Simulation summary

With ωB97M-V/SMD//B3LYP-D4, we obtain for aqueous Si-O scission with OH⁻ as the etching species (SiF3-OSiH3 cluster for SiO2) (4 added explicit waters, c(etchant) = 1 mol/L, along the associative path) (remark: this method missed its lab check) a Gibbs free energy of the fifth transition state (Si–O bond cleavage) relative to the separated reactants at 25 °C of -32.6 kJ mol⁻¹ and a Gibbs free energy of the product complex relative to the separated reactants at 25 °C of -70.6 kJ mol⁻¹.